boron nitride [No. 216], P at the B position (PB), growth conditions chosen to minimise the dopant's formation energy, chemical potentials of 0 eV (P) and -1.6 eV (B) referenced to the elements / r2SCAN with HSE06 band edges (remark: not checked against measurements) / defect formation energy of the +1 charge state for E_F at the valence band edge 3.06 eV / defect formation energy of the 0 charge state for E_F at the valence band edge 7.65 eV
InAl7N8 [Cm], Zn on In's site, an ordered alloy, with chemical potentials relative to the elements of -0.03 eV for Zn and 0 eV for In / r2SCAN with HSE06 band edges (remark: not checked against measurements) / defect formation energy of the -1 charge state for E_F at the valence band edge 2.29 eV / formation energy for E_F in the middle of the band gap 0.02 eV
alpha-aluminum trifluoride, Y at the Al position (YAl), growth conditions chosen to minimise the dopant's formation energy, chemical potentials of -2.47 eV (Y) and 0 eV (Al) referenced to the elements / r2SCAN with HSE06 band edges + a polaron self-interaction correction (remark: not converged with the cell's size; not checked against measurements) / defect formation energy of the +1 charge state for E_F at the valence band edge -0.34 eV
ordered Hf0.5Zr0.5O2 [No. 65], interstitial Mg (Mg_i), under the most favourable growth conditions for the dopant, Δμ_Mg = -0.53 eV relative to the elemental phase / r2SCAN with HSE06 band edges + a polaron self-interaction correction (remark: a lower state may be missing; the host itself is unstable; the chemical potentials are unsure; not checked against measurements) / defect formation energy of the +1 charge state for E_F at the valence band edge -2.09 eV
dysprosium(III) oxide [No. 206], interstitial Mo (Mo_i), using elemental reference phases for the atomic chemical potentials / HSE (remark: a lower state may be missing; a hybrid suits this metal reservoir poorly; the guest's 4f shell is frozen; not checked against measurements) / defect formation energy of the +1 charge state for E_F at the valence band edge 1.03 eV / defect formation energy of the 0 charge state for E_F at the valence band edge 5.28 eV
ordered Ga0.125Al0.875N [No. 8], Ru at the Ga position (RuGa), atomically ordered alloy, growth limit most favourable to defect formation, ruthenium and gallium chemical potentials of -0.79 and -0.27 eV, respectively, measured from the elements / r2SCAN with HSE06 band edges (remark: an unsure finite-size correction; not checked against measurements) / defect formation energy of the +3 charge state for E_F at the valence band edge 1.27 eV / defect formation energy of the -3 charge state for E_F at the valence band edge 18.86 eV
cubic gallium(III) phosphide, Cl at the P position (ClP), growth conditions chosen to minimise the dopant's formation energy, chemical potentials of -1.82 eV (Cl) and -1.05 eV (P) referenced to the elements / r2SCAN with HSE06 band edges (remark: not checked against measurements) / defect formation energy of the +2 charge state for E_F at the valence band edge -0.15 eV / defect formation energy of the +1 charge state for E_F at the valence band edge 1.33 eV / defect formation energy of the 0 charge state for E_F at the valence band edge 2.85 eV / defect formation energy of the -1 charge state for E_F at the valence band edge 5.01 eV / defect formation energy of the -2 charge state for E_F at the valence band edge 7.26 eV / formation energy for E_F in the middle of the band gap 2.11 eV
tellurantimony (antimony tritelluride), interstitial Ti (Ti_i), under the most favourable growth conditions for the dopant, Δμ_Ti = -2.06 eV relative to the elemental phase / r2SCAN+rVV10 with HSE06 band edges (remark: an unsure finite-size correction; a lower state may be missing; not checked against measurements) / defect formation energy of the +4 charge state for E_F at the valence band edge 1.62 eV / defect formation energy of the +3 charge state for E_F at the valence band edge 1.45 eV / defect formation energy of the +2 charge state for E_F at the valence band edge 1.55 eV / defect formation energy of the +1 charge state for E_F at the valence band edge 1.97 eV / formation energy for E_F in the middle of the band gap 1.98 eV